According to PBEsol, AgTaO3 (R-3c) has a shear modulus μ of 73 GPa and a Young modulus of 195 GPa.
At the HSE06 level, Al3AsTe3 (C222_1) shows a computed minimum direct energy gap of 1.72 eV.
At the r²SCAN level, a neutral Lu vacancy defect (Vac_Lu) in Li10Lu10O19 (P2_1/m) shows a vacancy-induced Δμ_tot of 1 μ_B.
According to r²SCAN, Cd2Zn2PSeSBr (P222_1) has a density ρ of 4.80 g/cm3 and a decomposition energy (negative if stable) of 47 meV per atom.
At the r²SCAN+rVV10 level, L21 Ni2NbSn shows a shear modulus μ of 51 GPa and a Young modulus of 140 GPa.
At the HSE06 level, Ba2HgTe2 (P4/nmm) shows a computed minimum direct energy gap of 1.77 eV.
According to r²SCAN, Bi4Rh6O19 (P1) has a volume of 12.6 Å³ per atom.
According to r²SCAN, the (11-20) surface of β-Si3N4 has a VBM depth below vacuum of 5.22 eV.